- amorphous InGaZnO4, Ga atom (bonded to 5 O at 1.84 to 2.11 Å), defect-free, quenched sample 2: r2SCAN with semicore states (remark: such values missed their lab check; a learned potential made the glass) ⁷¹Ga quadrupole coupling constant (C_Q) -20.2 MHz